{"compound": "a-InGaZnO₄ at a low density of 5.24 g/cm³", "system": "O atom (neighbours Zn at 1.92 Å (which has 4 O), Zn at 2.00 Å (4 O), In at 2.21 Å (5 O), In at 2.23 Å (6 O)), pristine, quenched model 5", "method": "r2SCAN ΔSCF", "remark": "not checked against measurements; a learned potential made the glass", "ΔEB(O 1s) with respect to the pristine-film O average [eV]": -0.43}
{"compound": "α-quartz SiO2", "space_group": "P3221", "system": "N on O's site next to interstitial H, charge 0, atom: O with 2 Si at 1.62 Å, 2.3 Å from the defect", "method": "r2SCAN ΔSCF", "remark": "such values missed their lab check", "O 1s binding energy shift with respect to the pristine bulk [eV]": 0.15, "initial-state contribution to the O 1s core-level shift relative to the perfect crystal [eV]": 0.22, "screening contribution to the O 1s binding-energy shift with respect to the pristine crystal [eV]": -0.07}